crystal; space group; system; functional; result
hexagonal Au2Ge; P63/mmc, no. 194; on the lattice of Au2In; PBEsol; density of states within about 0.2 eV of the Fermi energy 0.308 states/eV per atom
TaSi3C2Ge2; Cmm2; at 5 GPa; r²SCAN; density of states within about 0.2 eV of the Fermi energy 0.293 states/eV per atom
W4MnFeB4; P4/m; -; r²SCAN; "density of states within about 0.2 eV of the Fermi energy 0.325 states/eV per atom; electron spin polarization in an energy window around EF -12.40 %; largest local spin magnetic moment μ_spin 2.264 μB"
cubic ZrCd2; Fd-3m, no. 227; on the lattice of ZrZn2; PBEsol; "density of states within about 0.2 eV of the Fermi energy 1.227 states/eV per atom; isotropic shear modulus μ (Hill approximation) 103.7 GPa; Young's modulus E in the Hill approximation 278.0 GPa; elastic stiffness coefficient c11 424.6 GPa; elastic stiffness coefficient c12 221.6 GPa; elastic stiffness coefficient c44 105.3 GPa"
orthorhombic BaSrRu2O6; Amm2, no. 38; +1% uniaxial strain along [100]; PBE; "density of states within about 0.2 eV of the Fermi energy 0.648 states/eV per atom; electron spin polarization in an energy window around EF -5.22 %; largest local spin magnetic moment μ_spin 0.142 μB; E(ε) − E(0) 0.892 meV/atom; uniaxial stress (tension positive) 2.320 GPa"
LiFeP; P4/nmm; +4.5% uniaxial strain along [110]; LDA (VWN); density of states within about 0.2 eV of the Fermi energy 0.498 states/eV per atom
monoclinic BaNi2As2; C2/m, no. 12; -0.8% biaxial strain in the (001) plane; r²SCAN; density of states within about 0.2 eV of the Fermi energy 0.652 states/eV per atom
HfN; P63/mmc; -; LDA; "density of states within about 0.2 eV of the Fermi energy 0.371 states/eV per atom; avg. Fermi velocity vF 5.565 10⁵ m/s"
tetragonal Ta2WRu; P4/mmm, no. 123; +3% uniaxial strain along [110]; LDA; density of states within about 0.2 eV of the Fermi energy 0.456 states/eV per atom
orthorhombic WC; Cmcm, no. 63; -; optB86b-vdW; "density of states within about 0.2 eV of the Fermi energy 0.425 states/eV per atom; avg. Fermi velocity vF 7.090 10⁵ m/s"
Pb5C3Ge2; I-4m2; at 3 GPa; r²SCAN; density of states within about 0.2 eV of the Fermi energy 0.297 states/eV per atom
hexagonal Li4InGe; P-6m2, no. 187; -; PBE; density of states within about 0.2 eV of the Fermi energy 0.324 states/eV per atom